Simulation summary

[rev-vdW-DF2] Ti3TaSe8 [P-3m1]: volume = 21.6 Å3/atom
[SevenNet-l3i5 (machine-learned potential)] Y2Zr2O7 [Fd-3m]: volume = 13.6 Å3/atom
[GGA-PBEsol] NbCrSi3C5 [P3m1]: volume = 11.1 Å3/atom
[r²SCAN] BaVCoP2 [I-4m2, no. 119], external pressure of 3 GPa: volume = 18.6 Å3/atom